Calculated properties

## CHOH* on Al-terminated θ-CuAl2(001)
rev-vdW-DF2 results
shortest bond from adsorbate C to surface Al: 2.02 Å
shortest bond from adsorbate O to surface Al: 1.97 Å
C-H bond length within the adsorbate: 1.10 Å
C-O bond length within the adsorbate: 1.53 Å
O-H bond length within the adsorbate: 0.98 Å